{"formula": "a-InGaZnO₄ (6.9 OH/nm²)", "case": "reaction C3H9OSi* + H* → C3H10OSi at a full inhibitor layer of (dimethylamino)trimethylsilane (bound by SiMe3(NMe2) + H* → SiC3H9* + C2H7N; 3.4 per nm²), A = 1.16 nm² per cell", "xc": "transition-state theory on rev-vdW-DF2//r2SCAN+rVV10", "remark": "r2SCAN+rVV10 missed its lab check on layers' densities and losses; one patch of a glass that a learned potential made; the loss may only thin the layer; the saddle may be that of another motion; the slab has a lower form", "log₁₀ of the net reaction rate per surface site (s⁻¹) at 150 °C, side reactions ignored": -8.9, "log₁₀ of the net reaction rate per surface site (s⁻¹) at 250 °C, side reactions ignored": -3.6, "log₁₀ of the net reaction rate per surface site (s⁻¹) at 350 °C, side reactions ignored": -0.1, "log₁₀ of the net reaction rate per surface site (s⁻¹) at 450 °C, side reactions ignored": 2.4}
{"formula": "methylated amorphous SiO2 (a model of SiOCH), with 2.8 Si-CH3 and 1.4 OH per nm², carrying the product of O-H* + Ru(cymene)(chd) → O-Ru(cymene)(chd·H)*", "case": "reaction Ru(cymene)(chd·H)* + H2 → RuH(cymene)(chd·H)* + H* (with that H on an atom that held the fragment), 1.45 nm² cell", "xc": "optB88-vdW//r2SCAN+rVV10", "remark": "not checked against measurements; a lower path may exist; one patch of a glass that a learned potential made; the slab may have a lower form", "E_a from the adsorbed state [eV]": 1.01, "E_TS relative to the separated reactants [eV]": 0.90}